Simulation summary

Crystal; Space group; Case; Method; Remark; Result
BiSbS3; Cm, no. 8; nanosheet, 1 monolayer; PBE+D4; doubtful; CBM depth below vacuum 5.07 eV
VF4; -; O substituting for F (1-fold site) in a sheet, 12.5% O; DFT-r2SCAN; -; ionization potential 8.29 eV
HgCdTe2; Fdd2, no. 43; -; PET-OMat-S (machine-learned potential); -; volume per atom 36.7 Å³/atom
In4Ga2Al2Sb3As5; Cm, no. 8; -; PET-OMAD-S (machine-learned potential); -; bulk modulus 52 GPa
MgPb3; P-6m2; (11-20) surface, 7.0 Å film; DFT-PBE; -; E_surf 0.34 J/m^2
Mo2SSe2Te; P3m1; Br substituting for S, 1 in 4; DFT-HSE06; -; "computed maximum bandgap in the neighbourhood of the Fermi energy 0.491 eV; computed electronic gap between occupied and empty levels 0.000 eV; largest local spin magnetic moment μ_spin 0.325 Bohr magnetons"
In3Al3SbP2As3; P31m; (10-10) surface, 6.2 Å film; HSE06@PBE; -; ionization potential 5.66 eV
BaSrAl2As2; Pm; neutral Sr vacancy, 24-atom cell, from the pure elements; DFT-PBEsol; doubtful; formation energy 2.58 eV
FeNiCu; P3m1; (11-20) surface, 6.2 Å film; DFT-PBEsol; -; computed energy band gap 0.00 eV
Ba3SrAg8As8; I4/mmm, no. 139; -; DFT-r2SCAN; -; average DOS within approximately ±0.4 eV of the Fermi level 0.306 states/eV per atom
Hg2SeTe; P3m1, no. 156; -; DFT-PBE; -; "cell parameter a 4.571 angstrom; lattice constant c 7.488 angstrom; ρ_calc 7.447 g/cc; avg. NN distance r_NN 2.761 angstrom; closest atom–atom distance 2.716 angstrom"
Pb7S6Se; C2/m, no. 12; (110) slab, 8.3 Å thin film; HSE06@PBE; -; computed direct gap E_g,dir 1.842 eV
PdNiGeSi; P21/m, no. 11; (010) slab, 6.9 Å thin film; DFT-PBEsol; -; electron work function 4.67 eV
TlBiSe2; R-3m; neutral Tl vacancy, 28-atom cell, from the pure elements; DFT-PBEsol; doubtful; formation energy 1.00 eV
tetragonal GeS2; I-42d; -; DFT-HSE06; -; computed direct gap E_g,dir 3.788 eV
Al2NP; R3m, no. 160; neutral N vacancy defect (VN), 28-atom supercell; r2SCAN0; doubtful: the moment doesn't fit the electron count, so bands are partly filled on this k-mesh; "total spin moment m_s of the cell 0.500 Bohr magnetons; largest local spin magnetic moment μ_spin 0.033 Bohr magnetons"